Simulation summary

compound; space group; case; observed; theory; remark; result
GeSe2; I-42d, tetragonal; C_Ge defect, 1 of 10 replaced; undoped GeSe2 (amorphous): optical gap = 2.2 eV (optical absorption); DSH; -; "calculated maximum bandgap in the neighbourhood of the Fermi energy 2.998 eV; calculated energy gap between occupied and unoccupied states 2.998 eV"
(001)-oriented CrLaS3 surface; Pnma, orthorhombic; film 13.0 angstroms in thickness; -; HSE06; -; calculated band gap Eg 1.12 eV
PtCoO4; I41md, tetragonal; Fe_Co defect, 1 of 4 replaced; -; r²SCAN; -; "unit-cell parameter a 6.275 angstrom; unit-cell edge length c 6.041 angstrom; mean dopant-site bond length (CN = 6) 1.932 angstrom; change in cell volume per atom 2.062 %"
CuPtBa2; R3m, rhombohedral; -; -; PBEsol; -; heat of formation -0.41 eV per atom
chalcopyrite GaAgS2; I-42d, tetragonal; Zr_Ga defect, with 10% zirconium; undoped GaAgS2 (chalcopyrite, I-42d): band gap = 2.6 eV (direct, approximate); HSE06; -; "calculated maximum bandgap in the neighbourhood of the Fermi energy 1.750 eV; calculated energy gap between occupied and unoccupied states 0.500 eV; net μ_spin per cell 1 Bohr magnetons; largest on-site spin moment 0.526 Bohr magnetons"
Sr8N4O; F-43m; -; -; PBEsol; -; "C44 28.07 GPa; ν_VRH 0.324; vL (polycrystal) 4.148 km s⁻¹; S-wave velocity of the polycrystalline material 2.118 km s⁻¹; Debye temperature ΘD from the average sound velocity 243.4 K"
Mo4CP; I422, tetragonal; -; -; PBEsol+DMFT; -; "largest long-lived d-shell local moment in the paramagnetic state 0.094 Bohr magnetons; largest instantaneous d-electron local moment 1.737 Bohr magnetons; m*/m_band 1.105"
Ni3Pt5Ge7Si; Pm, monoclinic; -; -; r²SCAN; -; "unit-cell parameter a 8.208 angstrom; b-axis length 3.611 angstrom; unit-cell edge length c 8.213 angstrom"
AlV2C; R3m, rhombohedral; -; -; mBEEF; -; "electronic density of states near the Fermi level (within about 0.2 eV) 0.534 states/eV per atom; mean Fermi speed 3.314 10⁵ m/s"
Ni6Nb2Ta5; -; (10-11) surface slab, about 8 Å thick, orientation given in the ordered crystal's axes, with molybdenum in place of the outermost niobium; -; HSE06; -; calculated band gap Eg 0.00 eV
PdY2As2; P63mc, hexagonal; Ni_Pd defect, 1 of 8 replaced; -; AM05; doubtful: it includes the strain energy of another functional's geometry; substitution energy 0.27 eV
AuZnGe; F-43m; -; -; optB88-vdW; -; "electronic density of states near the Fermi level (within about 0.2 eV) 0.294 states/eV per atom; mean Fermi speed 10.45 10⁵ m/s"